{"formula": "Ge2Ni", "sg": "Cmce", "xc": "DFT (r2SCAN)", "percentage change in lattice constant a for a volume change of 1%": 0.39, "relative change in lattice constant b (%) for a volume expansion of 1%": 0.29, "percent expansion of the c axis for 1% volume expansion": 0.32}
{"formula": "MoO4Sn", "sg": "I41md", "xc": "DFT (r2SCAN)", "percentage change in lattice constant a for a volume change of 1%": 0.40, "percent expansion of the c axis for 1% volume expansion": 0.20}
{"formula": "Ca4N4Ti", "sg": "P-1", "xc": "DFT (r2SCAN)", "percentage change in lattice constant a for a volume change of 1%": 0.31, "relative change in lattice constant b (%) for a volume expansion of 1%": 0.28, "percent expansion of the c axis for 1% volume expansion": 0.39}
{"formula": "As2F12Mn", "sg": "I-42d", "xc": "r2SCAN+U", "percentage change in lattice constant a for a volume change of 1%": 0.35, "percent expansion of the c axis for 1% volume expansion": 0.29}
{"formula": "Sc3SiSe2", "sg": "C2/c", "xc": "DFT (r2SCAN)", "percentage change in lattice constant a for a volume change of 1%": 0.34, "relative change in lattice constant b (%) for a volume expansion of 1%": 0.32, "percent expansion of the c axis for 1% volume expansion": 0.35}
{"formula": "triclinic BiNbO4", "xc": "DFT (r2SCAN)", "percentage change in lattice constant a for a volume change of 1%": 0.19, "relative change in lattice constant b (%) for a volume expansion of 1%": 0.30, "percent expansion of the c axis for 1% volume expansion": 0.51}
{"formula": "Mg6Se5S", "sg": "C2/m", "xc": "DFT (r2SCAN)", "percentage change in lattice constant a for a volume change of 1%": 0.33, "relative change in lattice constant b (%) for a volume expansion of 1%": 0.34, "percent expansion of the c axis for 1% volume expansion": 0.33}